(10-11) AlSc3 surface (P6_3/mmc, no. 194)
functional: r2SCAN
surface energy σ: 1.48 J m-2

Hf3C2O (Immm), (001) surface
functional: r2SCAN
surface energy σ: 2.18 J m-2